When few-layer MoS2 (N = 5, stacking order AbA BcB AbA BcB AbA) (sites lettered from the bottom, anions in capitals) is calculated with HSE06 on r2SCAN+rVV10 geometries (remark: not checked against measurements), the conduction band minimum relative to the vacuum above (at K) is -4.219 eV, the share of the conduction band minimum on layer 1 from the bottom is 0.00 %, the share of the conduction band minimum on layer 2 from the bottom is 0.00 %, the share of the conduction band minimum on layer 3 from the bottom is 100 %, the share of the conduction band minimum on layer 4 from the bottom is 0.00 % and the share of the conduction band minimum on layer 5 from the bottom is 0.00 %. When a surface O atom (bonded to Si, and to Al of the adsorbate; 0.3 Å below the adsorbate-free surface's top heavy atom) beside the adsorbed product of the step O-H* + AlEt3 → O-AlEt2* + C2H6 on α-cristobalite SiO2(101) with 4.9 single silanols per nm² (coverage 0.61 per nm²) is calculated with r2SCAN on r2SCAN+rVV10 geometries (remark: the product may have lower forms), the Bader charge of O (ground state) is -1.63 e and the Bader charge of O (with the core hole, counting its charge) is -0.90 e. When a C atom (in C9H24HfN3; bonded to 3 H and N; one of 3 alike) of the adsorbed product of the step O-H* + Hf(NEtMe)4 → O-Hf(NEtMe)3* + HNEtMe on hydroxylated monoclinic ZrO2(-111), with 4.5 bridging OH per nm² (coverage 0.75 per nm²) is calculated with PBEsol ΔSCF on r2SCAN+rVV10 geometries (remark: its lab check passed, but had no case like this; the product may have lower forms), the core-level C 1s binding energy (from the vacuum level of the adsorbate-free surface, calibrated to one measured line) is 290.26 eV. When MoO(CH3)Cl2 adsorbed on Mo(110) is calculated with optB88-vdW//rev-vdW-DF2 (remark: the same calculation in rev-vdW-DF2 missed its lab check; a bond is so stretched that an adsorbate may be little more than its pieces; some starts fell apart, so it may be short-lived), the formation energy (against Mo(s), CH4(g), HCl(g), H2O(g) and H2(g)) is -4.04 eV. When wurtzite GaN with Mg on 8.33% of the cation sites and Ge on 8.33% of the cation sites (stress-free, one quasi-random Ga40Mg4Ge4N48 cell) is calculated with DFT (LDA) (remark: the same calculation in r2SCAN+rVV10 missed its lab check), the optical permittivity perpendicular to c is 5.64 and the optical permittivity along c is 5.82. We ran RPBE + transition-state theory with r2SCAN vibrations on Pt2Al3 in P-3m1 (stoichiometric crystal) (remark: the same calculation in r2SCAN missed its lab check on diffusion in compounds; a lower path may exist) and found that its Arrhenius activation energy at 300 °C of the net-transport (not tracer) diffusivity of Al (along c) is 1.91 eV, its log10 of the net-transport (not tracer) diffusivity of Al in cm²/s at 100 °C (along c) is -27.3, its log10 of the net-transport (not tracer) diffusivity of Al in cm²/s at 300 °C (along c) is -18.4 and its log10 of the net-transport (not tracer) diffusivity of Al in cm²/s at 400 °C (along c) is -15.9. We ran transition-state theory on rev-vdW-DF2//r2SCAN+rVV10 on the reaction HfCp(NMe2)3 → C11H22HfN3* + H* (by C-H scission; HfCp(NMe2)3 = (cyclopentadienyl)tris(dimethylamido)hafnium) at a full inhibitor layer of ethanol (bound by EtOH → C2H5O* + ½ H2; 5.7 per nm²), less one molecule per cell, on clean (0001) facet of Ru (1.57 nm² cell, gas at 10 Pa) (remark: not checked against measurements; an unconfirmed saddle; assumes that the H is carried off; the inhibitors move aside, over an unknown barrier; with estimated vibrations) and found that its log10 of the net rate per site in s⁻¹, ignoring competing reactions (150 °C) is -12.6, its log10 of the net rate per site in s⁻¹, ignoring competing reactions (250 °C) is -11.5 and its log10 of the net rate per site in s⁻¹, ignoring competing reactions (350 °C) is -10.7. When a substitutional Al impurity at the Ge site in tetragonal GeO2 (charge -1, atom: Ge with 6 O at 1.85 to 1.91 Å, 2.8 Å from the defect) is calculated with r2SCAN ΔSCF (remark: such values missed their lab check), the core-level Ge 2p binding-energy shift (relative to the perfect crystal) is -0.42 eV, the initial-state part of the Ge 2p shift (relative to the perfect crystal) is -0.45 eV and the final-state (screening) part of the Ge 2p shift (relative to the perfect crystal) is 0.03 eV.